Relaxed structures from a DFT study of the reaction CCTBA → CO* + C11H10Co2O5* (dissociative adsorption) on bare Rh(111)

They can include metastable forms and reference structures, such as a clean host or a free molecule. Learned potentials proposed many of the starting structures, and made any amorphous part.

A slab (C12Co2H10O6Rh64, net moment 1.3 μB), relaxed in r2SCAN+rVV10 with the first 32 atoms held:
94
Lattice="10.7142 0 0 -5.3571 9.2788 0 0 0 27.5" pbc="T T F"
Rh 0 1.546 6
Rh 2.679 1.546 6
Rh 5.357 1.546 6
Rh 8.036 1.546 6
Rh -1.339 3.866 6
Rh 1.339 3.866 6
Rh 4.018 3.866 6
Rh 6.696 3.866 6
Rh -2.679 6.186 6
Rh 0 6.186 6
Rh 2.679 6.186 6
Rh 5.357 6.186 6
Rh -4.018 8.506 6
Rh -1.339 8.506 6
Rh 1.339 8.506 6
Rh 4.018 8.506 6
Rh 1.339 0.773 8.187
Rh 4.018 0.773 8.187
Rh 6.696 0.773 8.187
Rh 9.375 0.773 8.187
Rh 0 3.093 8.187
Rh 2.679 3.093 8.187
Rh 5.357 3.093 8.187
Rh 8.036 3.093 8.187
Rh -1.339 5.413 8.187
Rh 1.339 5.413 8.187
Rh 4.018 5.413 8.187
Rh 6.696 5.413 8.187
Rh -2.679 7.732 8.187
Rh 0 7.732 8.187
Rh 2.679 7.732 8.187
Rh 5.357 7.732 8.187
Rh 2.684 0.003 10.343
Rh -1.331 2.314 10.349
Rh 1.344 2.317 10.338
Rh 6.693 2.315 10.336
Rh -0.001 4.642 10.337
Rh 2.683 4.628 10.338
Rh 5.346 4.623 10.333
Rh 8.036 4.635 10.334
Rh -4.013 6.958 10.332
Rh 1.332 6.966 10.338
Rh 4.016 6.954 10.333
Rh -5.352 9.277 10.333
Rh 2.661 9.271 10.331
Rh 5.351 0.009 10.369
Rh 4.024 2.313 10.353
Rh -1.338 6.978 10.364
Rh -0.04 1.546 12.512
Rh 8.064 1.512 12.527
Rh -1.319 3.882 12.485
Rh 1.332 3.882 12.49
Rh 3.991 3.888 12.507
Rh 6.693 3.885 12.549
Rh -2.694 6.15 12.492
Rh 0.007 6.173 12.495
Rh 2.679 6.181 12.494
Rh 5.353 6.172 12.493
Rh -4.049 8.452 12.476
Rh 1.348 8.463 12.507
Rh 4.007 8.486 12.488
Rh 5.334 1.541 12.649
Rh 2.656 1.56 12.569
Rh -1.342 8.481 12.695
C 6.769 2.316 13.883
C 1.941 1.107 14.337
C -1.67 8.152 14.586
Co 3.723 0.781 14.709
O 0.856 1.108 14.836
O 7.006 2.359 15.048
H 6.974 0.013 15.344
O -1.875 7.261 15.323
H 0.712 7.779 15.575
O 1.28 4.041 15.803
O 5.541 4.721 15.775
C 2.215 3.426 16.032
C 4.898 3.798 15.966
C 1.245 8.583 16.085
C 4.528 0.703 16.504
Co 3.712 2.533 16.451
C 3.199 0.691 16.591
H 2.109 8.14 16.588
H 2.36 0.16 17.016
C 0.357 9.274 17.132
H 6.935 1.798 17.281
H -0.79 7.471 17.576
C 6.56 1.004 17.922
C -0.189 8.213 18.102
C 3.732 2.879 18.172
H 7.411 0.481 18.365
H 0.644 7.703 18.591
H 5.98 1.446 18.735
H -0.805 8.678 18.875
O 3.712 3.087 19.295

A slab (C12Co2H10O6Rh64, net moment 1.3 μB), relaxed in r2SCAN+rVV10 with the first 32 atoms held:
94
Lattice="10.7142 0 0 -5.3571 9.2788 0 0 0 27.5" pbc="T T F"
Rh 0 1.546 6
Rh 2.679 1.546 6
Rh 5.357 1.546 6
Rh 8.036 1.546 6
Rh -1.339 3.866 6
Rh 1.339 3.866 6
Rh 4.018 3.866 6
Rh 6.696 3.866 6
Rh -2.679 6.186 6
Rh 0 6.186 6
Rh 2.679 6.186 6
Rh 5.357 6.186 6
Rh -4.018 8.506 6
Rh -1.339 8.506 6
Rh 1.339 8.506 6
Rh 4.018 8.506 6
Rh 1.339 0.773 8.187
Rh 4.018 0.773 8.187
Rh 6.696 0.773 8.187
Rh 9.375 0.773 8.187
Rh 0 3.093 8.187
Rh 2.679 3.093 8.187
Rh 5.357 3.093 8.187
Rh 8.036 3.093 8.187
Rh -1.339 5.413 8.187
Rh 1.339 5.413 8.187
Rh 4.018 5.413 8.187
Rh 6.696 5.413 8.187
Rh -2.679 7.732 8.187
Rh 0 7.732 8.187
Rh 2.679 7.732 8.187
Rh 5.357 7.732 8.187
Rh 5.366 0.007 10.347
Rh 1.351 2.31 10.339
Rh 6.691 2.307 10.347
Rh 9.363 2.316 10.332
Rh -2.675 4.643 10.341
Rh 0.003 4.642 10.326
Rh 2.685 4.638 10.344
Rh 5.351 4.63 10.329
Rh -4.01 6.955 10.341
Rh -1.329 6.971 10.332
Rh 1.336 6.968 10.343
Rh 4.013 6.959 10.336
Rh -2.666 9.275 10.343
Rh 5.352 9.275 10.336
Rh 4.033 2.309 10.353
Rh 2.652 9.266 10.362
Rh -0.003 1.547 12.492
Rh 2.664 1.55 12.507
Rh -1.304 3.868 12.477
Rh 1.339 3.85 12.488
Rh 3.998 3.866 12.507
Rh 6.694 3.914 12.519
Rh 0.012 6.134 12.467
Rh -2.694 6.158 12.519
Rh 2.702 6.157 12.499
Rh 5.352 6.188 12.487
Rh -4.046 8.516 12.485
Rh 4.031 8.509 12.498
Rh 8.082 1.54 12.564
Rh -1.382 8.503 12.559
Rh 5.346 1.53 12.653
Rh 1.374 8.464 12.685
C 6.74 2.395 13.871
C -1.427 7.723 14.342
C 1.34 7.794 14.526
Co -0.118 8.975 14.723
O -2.049 6.829 14.834
O 6.859 2.631 15.032
O 1.889 6.966 15.163
O 4.063 3.679 15.363
O 1.238 0.03 15.674
H 8.329 1.069 15.741
C 4.072 2.587 15.713
C 2.297 0.398 15.903
H 3.185 8.659 16.235
Co 3.938 0.929 16.363
C 5.788 0.16 16.579
C 8.339 0.389 16.59
C -0.521 8.513 16.574
H -0.806 7.554 16.978
H 9.163 0.68 17.244
H 6.812 2.622 17.326
C 7.035 0.452 17.402
C 3.585 1.329 18.038
C 6.921 1.832 18.064
H 1.843 7.66 18.06
C 1.744 8.654 18.499
H 7.828 2.019 18.644
H 6.074 1.868 18.751
O 3.333 1.572 19.126
H 0.847 8.674 19.123
H 2.61 8.837 19.14

A slab (C12Co2H10O6Rh64, net moment 1.2 μB), relaxed in r2SCAN+rVV10 with the first 32 atoms held:
94
Lattice="10.7142 0 0 -5.3571 9.2788 0 0 0 27.5" pbc="T T F"
Rh 0 1.546 6
Rh 2.679 1.546 6
Rh 5.357 1.546 6
Rh 8.036 1.546 6
Rh -1.339 3.866 6
Rh 1.339 3.866 6
Rh 4.018 3.866 6
Rh 6.696 3.866 6
Rh -2.679 6.186 6
Rh 0 6.186 6
Rh 2.679 6.186 6
Rh 5.357 6.186 6
Rh -4.018 8.506 6
Rh -1.339 8.506 6
Rh 1.339 8.506 6
Rh 4.018 8.506 6
Rh 1.339 0.773 8.187
Rh 4.018 0.773 8.187
Rh 6.696 0.773 8.187
Rh 9.375 0.773 8.187
Rh 0 3.093 8.187
Rh 2.679 3.093 8.187
Rh 5.357 3.093 8.187
Rh 8.036 3.093 8.187
Rh -1.339 5.413 8.187
Rh 1.339 5.413 8.187
Rh 4.018 5.413 8.187
Rh 6.696 5.413 8.187
Rh -2.679 7.732 8.187
Rh 0 7.732 8.187
Rh 2.679 7.732 8.187
Rh 5.357 7.732 8.187
Rh 5.353 0.002 10.344
Rh 8.031 -0.001 10.33
Rh 1.355 2.315 10.329
Rh 9.376 2.314 10.342
Rh 0.007 4.644 10.336
Rh 2.688 4.63 10.345
Rh 5.349 4.633 10.341
Rh 8.034 4.637 10.342
Rh -4.013 6.959 10.337
Rh -1.339 6.971 10.347
Rh 1.331 6.957 10.326
Rh 4.026 6.951 10.326
Rh -5.345 9.276 10.338
Rh 2.69 0.008 10.359
Rh 4.007 2.311 10.367
Rh 6.684 2.314 10.353
Rh 0.022 1.543 12.492
Rh 8.08 1.549 12.496
Rh 1.318 3.839 12.543
Rh -1.331 3.857 12.494
Rh 6.7 3.871 12.498
Rh -2.684 6.162 12.488
Rh -0.017 6.171 12.48
Rh 2.685 6.227 12.536
Rh 5.383 6.196 12.488
Rh -4.033 8.495 12.505
Rh 1.376 8.477 12.474
Rh 4.027 8.501 12.487
Rh 2.684 1.506 12.568
Rh 5.409 1.544 12.626
Rh 4.039 3.866 12.604
Rh -1.344 8.473 12.624
C 2.623 4.703 13.872
C 5.892 1.144 14.498
C -1.077 8.196 14.531
Co 4.067 0.811 14.658
O 6.885 1.098 15.134
O 2.532 4.791 15.053
H 4.762 4.209 15.295
O -0.852 7.293 15.25
O 0.201 3.007 15.491
O -4.401 7.682 15.551
C 1.042 2.25 15.663
H 6.312 3.431 15.659
C -3.931 8.71 15.739
C 5.424 3.888 16.097
Co 2.18 0.975 16.206
C 4.038 1.758 16.393
C 3.996 0.443 16.57
H 5.746 4.78 16.639
C 4.721 2.934 17.072
H -0.918 8.907 17.121
H 2.884 4.104 17.235
H 6.517 1.778 17.52
C 1.657 0.983 17.882
C 3.669 3.712 17.877
C 5.767 2.367 18.047
H 4.159 4.55 18.378
H 3.221 3.079 18.644
H 6.27 3.191 18.558
H 5.293 1.735 18.801
O 1.327 0.95 18.975
